formula	space group	case	functional	remark	result
PdCuP2O7	C2	F substituting for O (site 3 of 4), 1 in 21	hybrid DFT (HSE06)	not the ground state	mean density of states in a window of roughly ±0.4 eV centred on EF 0.068 states/eV per atom; electron spin polarization in an energy window around EF -70.63 %; total spin moment ms of the cell 2 μ_B; largest single-site spin moment (m_max) 0.796 μ_B
YSc2AlC	P4/mmm	Lu-on-Y substitution (Lu_Y), 1 in 8	AM05	doubtful: the average over energy may be far from the value at the Fermi level itself, and can even change the other way	mean density of states in a window of roughly ±0.4 eV centred on EF 0.453 states/eV per atom